crystal & system & functional & remark & ΔE$_{TS}$ (vs. separated reactants) [eV] & barrier height measured from the adsorbed state [eV] & E$_{TS}$(inhibited) − E$_{TS}$(uninhibited), each at its best site [eV] & final-state energy with products adsorbed, relative to reactants at infinite separation [eV] & reaction energy to the fully separated products, referenced to the separated reactants [eV] \\
\hline
amorphous SiO$_{2}$ film surface with an areal OH density of 4.1/nm² & reaction O-H* + HfCl4 → O-HfCl3* + HCl at a full inhibitor layer of 1,3-diisopropylimidazol-2-ylidene (bound by IiPr + H* → C9H17N2*; 0.7 per nm²), 1.45 nm² of surface per supercell & r2SCAN+rVV10 & not checked against measurements; one patch of a glass that a learned potential made; the slab has a lower form & -1.35 & 1.18 & -0.62 & -2.20 & -1.82 \\